substitutional Si on the Mo site in the Mo(110)/amorphous Al2O3/Mo(110) stack with 6.2 extra O atoms per nm², in the interfacial atomic layer of the electrode at interface 1, 6 Mo and 3 O nearest neighbours, areal density 8.9×10¹³ cm⁻²
functional: LAK
remark: one site in one model
qB(Si), the net Bader charge: -0.49 e